Simulation summary

| Formula | Space group | System | Theory | Remark | Result |
|---|---|---|---|---|---|
| NaLiBe2As2 | P-3m1 | - | TASK | doubtful | average electron effective mass 0.65 m0 |
| ordered Cs0.5K0.5AuF4 | Imm2 | - | PET-MAD-S 1.6 (machine-learned potential) | - | cell volume per atom 17.3 Å^3/atom |
| indium aluminum gallium nitride (InAl3Ga2N6) | Cm | -1.5% biaxial strain in the (001) plane | DFT-PBEsol | - | lowest zone-center optical phonon frequency (negative if imaginary) 135.9 cm⁻¹; mean high-frequency relative permittivity 5.407; directionally averaged long-wavelength refractive index 2.325 |
| ordered Zn0.5Cd0.5S0.5Se0.5 | Cm | - | r2SCAN+D3(BJ)-ATM | - | total (electronic + ionic) dielectric constant 9.1 |
| As2STeSe | P2/m | on the lattice of Sb2STeSe | hybrid DFT (HSE06) | - | calculated energy band gap 0.37 eV |
| intermetallic Ti2Au | I4/mmm | - | DFT-PBEsol | - | ΔEf -0.37 eV per atom |
| zirconium oxide (Zr2O) | P-31m | - | DFT (r2SCAN) | - | cell volume per atom 15.9 Å^3/atom |
| barium copper arsenide (BaCuAs) | P-6m2 | on the lattice of BaCuP | DFT (r2SCAN) | - | average DOS within approximately ±0.2 eV of the Fermi level 0.281 states/eV per atom; avg. Fermi velocity vF 1.721 10⁵ m/s |